{"compound": "MoMn2Al", "space_group": "Fm-3m", "method": "hybrid DFT (HSE06)", "remark": "doubtful", "density of states within about 0.2 eV of the Fermi level [states/eV per atom]": 0.370, "spin polarisation near the Fermi level [%]": -38.59, "largest spin moment on one atom [μB]": 3.814}
{"compound": "Ta2WSiC4", "space_group": "P3m1", "method": "hybrid DFT (HSE06)", "density of states within about 0.2 eV of the Fermi level [states/eV per atom]": 0.350}
{"compound": "VRh", "space_group": "Cmmm", "method": "GAM", "density of states within about 0.2 eV of the Fermi level [states/eV per atom]": 1.028, "mean Fermi velocity [10⁵ m/s]": 2.289}
{"compound": "BaMg4Ga2Si", "space_group": "P4/mmm", "method": "DFT (r2SCAN)", "density of states within about 0.2 eV of the Fermi level [states/eV per atom]": 0.328}
{"compound": "B2 iron monosilicide", "system": "(111) in-plane biaxial strain of -2%", "method": "MS0", "density of states within about 0.2 eV of the Fermi level [states/eV per atom]": 0.093, "energy relative to the unstrained cell [meV/atom]": 11.08, "mean in-plane stress, positive in tension [GPa]": -9.545}
{"compound": "Ir2RhZn", "space_group": "I-4m2", "method": "WC", "density of states within about 0.2 eV of the Fermi level [states/eV per atom]": 0.635, "mean Fermi velocity [10⁵ m/s]": 4.066}
{"compound": "HfZrRu2Sn2", "space_group": "P-4m2", "method": "r²SCAN+SOC", "density of states within about 0.2 eV of the Fermi level [states/eV per atom]": 1.461}
{"compound": "PdPt3Zn4", "space_group": "P4/mmm", "method": "AM05", "density of states within about 0.2 eV of the Fermi level [states/eV per atom]": 0.197}
{"compound": "YCuIn", "space_group": "P63/mmc", "system": "on the lattice of ScCuIn", "method": "vdW-DF-C09", "density of states within about 0.2 eV of the Fermi level [states/eV per atom]": 0.611}
{"compound": "Zr2VC3", "space_group": "P-3m1", "method": "mBEEF", "density of states within about 0.2 eV of the Fermi level [states/eV per atom]": 0.377}
{"compound": "AgAuSn2", "space_group": "P4/mmm", "method": "WC", "density of states within about 0.2 eV of the Fermi level [states/eV per atom]": 0.436}
{"compound": "cubic strontium ferrate(IV)", "system": "(110) in-plane biaxial strain of +3%", "method": "DFT (r2SCAN)", "density of states within about 0.2 eV of the Fermi level [states/eV per atom]": 0.135, "spin polarisation near the Fermi level [%]": 47.07, "largest spin moment on one atom [μB]": 3.375, "energy relative to the unstrained cell [meV/atom]": 19.92, "mean in-plane stress, positive in tension [GPa]": 9.098, "lab value": "unstrained SrFeO3 (perovskite, Pm-3m): ordered moment 2.7 μB (for Fe, 77 K, helical spin structure)"}
{"compound": "Rh2PtIn", "space_group": "I4/mmm", "method": "hybrid DFT (HSE06)", "density of states within about 0.2 eV of the Fermi level [states/eV per atom]": 0.962, "mean Fermi velocity [10⁵ m/s]": 2.963}
{"compound": "CdLa3O", "space_group": "Pm-3m", "system": "+2% uniaxial deformation along [110]", "method": "OFR2", "remark": "doubtful", "density of states within about 0.2 eV of the Fermi level [states/eV per atom]": 0.667}
{"compound": "ordered Hf1.5Ti0.5Ge", "space_group": "Fmm2", "method": "WC", "density of states within about 0.2 eV of the Fermi level [states/eV per atom]": 0.434}
{"compound": "2H-niobium disulfide", "system": "uniaxial strain ∥ [11-20]: +3%, transverse dimensions constant", "method": "HISS", "density of states within about 0.2 eV of the Fermi level [states/eV per atom]": 0.782}
{"compound": "MgScCu4", "space_group": "F-43m", "system": "+2% uniaxial deformation along [111]", "method": "LAK", "density of states within about 0.2 eV of the Fermi level [states/eV per atom]": 0.486}
{"compound": "NiAs-type aluminum arsenide", "space_group": "P63/mmc", "method": "DFT (LDA)", "density of states within about 0.2 eV of the Fermi level [states/eV per atom]": 0.196, "mean Fermi velocity [10⁵ m/s]": 6.903}
{"compound": "SrPtAl3", "space_group": "I4mm", "method": "sX-LDA", "density of states within about 0.2 eV of the Fermi level [states/eV per atom]": 0.389}
{"compound": "NaMgAuF6", "space_group": "P312", "method": "hybrid DFT (HSE06)", "remark": "doubtful: a missing or small moment may come from starting with too little spin, or none", "density of states within about 0.2 eV of the Fermi level [states/eV per atom]": 1.044}
{"compound": "RuB2", "space_group": "Pmmn", "system": "-0.5% biaxial strain in the (010) plane", "method": "DFT-PBEsol", "density of states within about 0.2 eV of the Fermi level [states/eV per atom]": 0.209, "Drude plasma energy (mean over directions) [eV]": 3.600, "resistivity times mean free path, ρλ (mean over directions) [10⁻¹⁶ Ω m²]": 19.51, "energy relative to the unstrained cell [meV/atom]": 0.876, "mean in-plane stress, positive in tension [GPa]": -3.237}
{"compound": "RhNiP", "space_group": "P4/nmm", "method": "WC", "density of states within about 0.2 eV of the Fermi level [states/eV per atom]": 0.137}
{"compound": "TaCo2Ni", "space_group": "P4/mmm", "method": "r²SCAN-L", "density of states within about 0.2 eV of the Fermi level [states/eV per atom]": 0.388, "mean Fermi velocity [10⁵ m/s]": 2.867, "spin polarisation near the Fermi level [%]": -82.13, "largest spin moment on one atom [μB]": 0.517}
{"compound": "Y2Pt3PdSi2", "space_group": "P3m1", "system": "lattice parameters set to Y2Pt3PdGa2 values", "method": "TPSS", "density of states within about 0.2 eV of the Fermi level [states/eV per atom]": 0.448}